DFT results

Q: What does r²SCAN+rVV10 give for the band of the antisymmetric Sn-N stretch of N bonded to two C and Sn (mixed with the skeletal bend at N bonded to two C and Sn; 2 modes per cell) at the reacting site after the step O-SiMe3* + Sn(NMe2)4 → O-Sn(NMe2)3* + SiMe3(NMe2) (earlier: SiMe3(NMe2) binds at O-H and loses NMe2 as HNMe2) on α-cristobalite SiO2(101) with 4.9 single silanols per nm² (1.6 nm² cell) (remark: such values missed their lab check in r2SCAN+rVV10; the product may have lower forms)?
A: The intensity-weighted centroid of the harmonic frequencies is 528 cm^-1 and the harmonic frequency with H replaced by D is 477 cm^-1.

Task: estimate the GGA-PBEsol result for the band of the antisymmetric C-H stretch of CH3 bonded to three Ru (2 modes per cell) at the reacting site after the step InMe3 → InMe2* + Me* on pristine Ru(0001) (1.0 nm² per periodic cell) (remark: such values missed their lab check in r2SCAN+rVV10; the product may have lower forms).
Answer: intensity-weighted centroid of the harmonic frequencies 2724 cm^-1

Q: What does r²SCAN give for Mg on Hf's site next to S on O's site in monoclinic HfO2 (space group P21/c) (charge +4, at a 3-fold site of O, C1 symmetry, local vibrational mode: the 2nd highest of 2) (remark: its lab check passed, but had no case like this)?
A: The harm. freq. is 995 cm^-1 and the harmonic LVM frequency with the defect's S as S-34 instead of S-32 is 988 cm^-1.

Q: What does r²SCAN+rVV10 give for the band of the Si-N stretch of NH2 bonded to Si (mixed with the motion of the slab's own bonds; the lower in wavenumber of 2 such; one mode per cell) at the reacting site before the step N-H* + N-Hf(NH2)3* → (N)2Hf(NH2)2* + NH3 (earlier: HfCl4 binds at N-H and loses Cl as HCl, then NH3 replaces the grafted group's Cl with NH2, releasing HCl (three times)) on NH2/NH-terminated β-Si3N4(0001) (6.0 NH2 nm⁻², 6.0 NH nm⁻²) (1.5 nm² per periodic cell) (remark: such values missed their lab check in r2SCAN+rVV10)?
A: The harm. freq. is 808 cm^-1 and the harmonic frequency with H replaced by D is 766 cm^-1.

Task: estimate the rev-vdW-DF2 result for the band of the bend of GeH bonded to three Si (2 modes per cell) at the reacting site after the step H2O(g) → OH* + H* (at the two atoms of one dimer (bare Si and bare Ge)) on bare silicon (001) surface with a 2×1 reconstruction (2.4 nm² per periodic cell) (remark: the product may have lower forms).
Answer: intensity-weighted centroid of the harmonic frequencies 538 cm^-1